Calculated properties

* orthorhombic ZnBe₃O₄ (Amm2), +0.75% uniaxial strain parallel to [010]: MACE-MPA-0 (machine-learned potential) energy relative to the unstrained cell 0.327 meV/atom, uniaxial stress, positive in tension 1.619 GPa
* cubic PbGeO₃ (lead metagermanate) (Pm3̄m), -1% uniaxial strain parallel to [001]: PBEsol+D3 energy relative to the unstrained cell 0.876 meV/atom, uniaxial stress, positive in tension -2.417 GPa
* CuAu-ordered Ga2AsSb (P-4m2), +2.4% biaxial strain in the (001) plane: GGA-PBEsol energy relative to the unstrained cell 7.878 meV/atom, mean in-plane stress, positive in tension 2.056 GPa
* orthorhombic Ga₄N₃As (Pmm2), sheared by +1.5% between the [010] and [100] axes: PET-OMat-S (machine-learned potential) energy relative to the unstrained cell 0.547 meV/atom, shear stress 0.795 GPa
* wurtzite AlN (P63mc), +2.4% biaxial strain in the (0001) plane: PBE+D4 energy relative to the unstrained cell 16.01 meV/atom, mean in-plane stress, positive in tension 10.06 GPa
* monoclinic Ni₃Pd₂Co₃ (Pm), +2% equibiaxial strain in (001), other strain components zero: MACE-MPA-0 (machine-learned potential) energy relative to the unstrained cell 12.83 meV/atom, mean in-plane stress, positive in tension 7.883 GPa
* YSc2GaN4 (I4/mmm), -2% biaxial strain in the (100) plane: GGA-PBEsol energy relative to the unstrained cell 13.74 meV/atom, mean in-plane stress, positive in tension -9.655 GPa
* orthorhombic Ga₂In₂P₃Sb (Amm2), +2% equibiaxial strain in (010): GGA-PBEsol energy relative to the unstrained cell 7.508 meV/atom, mean in-plane stress, positive in tension 2.450 GPa
* trigonal ordered Cd₀.₅Hg₀.₅Te (P3m1), +1% equibiaxial strain in (0001): PET-OMat-S+D3(BJ) (machine-learned potential) energy relative to the unstrained cell 1.687 meV/atom, mean in-plane stress, positive in tension 0.737 GPa
* trigonal ordered WS₁.₅Se₀.₅ (P3m1), +1% uniaxial strain parallel to [112̄0]: PET-OMAD-S+D3(BJ) (machine-learned potential) energy relative to the unstrained cell 1.122 meV/atom, uniaxial stress, positive in tension 2.189 GPa
* trigonal ZnCdMg₂O₄ (P3m1), +2% equibiaxial strain in (112̄0): GGA-PBEsol energy relative to the unstrained cell 5.454 meV/atom, mean in-plane stress, positive in tension 3.476 GPa
* beta′-AgZn (Pm-3m), +2% uniaxial strain along [111], other dimensions held: PET-OMat-S (machine-learned potential) energy relative to the unstrained cell 2.903 meV/atom, uniaxial stress, positive in tension 2.768 GPa